Simulation summary

Crystal & Theory & Minimum bond length from adsorbed-species ruthenium to surface aluminum [Å] & Minimum bond length from adsorbed-species carbon to surface aluminum [Å] & Minimum bond length from adsorbed-species oxygen to surface aluminum [Å] & Minimum bond length from adsorbed-species chlorine to surface aluminum [Å] & Maximum Ru-C bond length within the adsorbate [Å] & r_max(C–C), adsorbate-internal bonds [Å] \\
\hline
Ru(CH₃C(CH₂)CH₃)Cl(CO)₃ adsorbed on RuAl(100) terminated by a layer of Al atoms & rev-vdW-DF2 & 2.78 & 2.04 & 1.91 & 2.30 & 2.50 & 1.51 \\